DFT results

DFT-r2SCAN gives an N dangling bond (backed by two Si) with Se in place of the N near the interface of SiO2 on Si3N4 (4.4 Å deep in a-Si3N4, measured from interface 1) (remark: one site in one model; the glass itself may hold the carrier; the same calculation in HSE06 missed its lab check) a (+1/0) charge transition level above the a-Si3N4 VBM of 0.21 eV.